Simulation summary

The strontium-germanium pair (Sr_Zr–Ge_Zr) in baddeleyite (ZrO₂) (charge -1, spin 1/2, about C1 symmetry, nucleus: O with 1 Ge at 1.85 Å, 1 O at 2.12 Å, 1 Zr at 2.17 Å and 1 Sr at 2.54 Å, 2.12 Å from the atom with the most spin) was studied in DD-PBE0 on HSE06 geometries (remark: this charge is never the stable one), where its isotropic hyperfine interaction with the oxygen-17 nucleus equals -61.8 MHz, its anisotropic part b of the ¹⁷O hyperfine interaction (A∥ = a_iso + 2b) equals -76.9 MHz, its ¹⁷O NQCC equals 7.86 MHz and its Voronoi spin population of the atom equals 0.475 electrons.

XeF₂ adsorbed on the clean Pd(111) surface (not dissociated, surface concentration 0.95E14 cm-2) was studied in r2SCAN+rVV10 (remark: at best metastable, as a reacted form is lower in r2SCAN+rVV10), where its Bader charge on the adsorbate (net, positive for electron loss) equals -0.27 e and its work function shift upon adsorption equals 0.58 eV.

the reaction AlH2(N(CH3)3)* → AlH2* + N(CH3)3* on Al/Cu-terminated θ-CuAl2(101) was studied in r2SCAN+rVV10//rev-vdW-DF2 (remark: this method puts whole depositions too far uphill), where its reaction energy at infinite separation of the adsorbed species equals 0.10 eV.

CoCp(CO)2 adsorbed on Si-terminated CoSi2(111) precovered with 2.0 (Cp) per nm² (surface cell area 1.49 nm²) was studied in rev-vdW-DF2 (remark: this method missed its lab check on clean surfaces; the search may have missed a lower arrangement of the layer), where its ΔE_ads (negative for stable adsorption) equals -1.21 eV and its ΔΔE_ads vs. clean surface (positive = weaker binding) equals 0.11 eV.

The hydrogen-tantalum pair (Hᵢ–Ta_Mo) in 2H-MoS₂ (2H polytype, at the measured lattice, charge 0, atom: Ta with 1 H at 1.92 Å and 6 S at 2.42 to 2.47 Å, part of the defect) was studied in DFT (r2SCAN), where its ground-state Bader charge of Ta equals 1.78 e.

The band of the scissor of PH2 bonded to Si (one mode per cell) at the reacting site after the step PH3(g) → PH2* + H* (at the two atoms of one dimer (bare Si and bare Si)) on clean Si(001)-2×1 (2.4 nm² cell) was studied in r2SCAN+rVV10 (remark: not checked against measurements; the product may have lower forms), where its out-of-plane IR intensity per cell equals 2.1 km/mol.

Ag/Ir(111) (single adatom, B step, triangular microfacet) was studied in transition-state theory on RPBE with r2SCAN+rVV10's prefactor (remark: the same calculation in r2SCAN+rVV10 missed its lab check on barriers), where its rate constant k(25 °C) per path for hops along the step's lower edge equals 8.3e+06 s⁻¹, its rate constant k(100 °C) per path for hops along the step's lower edge equals 9.8e+07 s⁻¹, its rate constant k(250 °C) per path for hops along the step's lower edge equals 1.6e+09 s⁻¹ and its rate constant k(400 °C) per path for hops along the step's lower edge equals 7.7e+09 s⁻¹.

Within TASK on r2SCAN geometries, Zn2SnO4 (P4122) with Zr on 12.5% of the Sn sites (1.5×10²¹ cm⁻³) (periodic array of neutral dopants, at the undoped r2SCAN lattice, no spin-orbit coupling) (remark: not checked against measurements) is found to have a mean E − E_VBM of the Zr d level in the CB of 5.76 eV, a Zr d-band minimum in the conduction band (relative to EV) of 5.30 eV, an energy above the valence band edge of the top of the Zr d level in the conduction band of 6.20 eV, a proportion of states occupied in the conduction-band Zr d level of 0.0 % and a projection of the conduction-band Zr d level onto the Zr atom of 57 %.